First-principles data

Calculations on cesium bismuth rhenium oxide (CsBiRe2O8) [P-3m1] (+3% (0001) biaxial strain) with PET-OMAD-S (machine-learned potential) yield an average volume per atom of 23 Å³/atom.
Calculations on Ca4AsSbO [I4mm] with MACE-MPA-0 (machine-learned potential) yield an average volume per atom of 25 Å³/atom.